Calculated properties

compound  space group  theory  Gd 5d partial density of states at the Fermi level per eV per Gd atom  Gd 4f partial density of states at the Fermi level per eV per Gd atom  Ni 3d partial density of states at the Fermi level per eV per Ni atom  B 2p partial density of states at the Fermi level per eV per B atom
orthorhombic GdNi12B6  No. 36  r2SCAN meta-GGA  0.46  0.030  0.48  0.24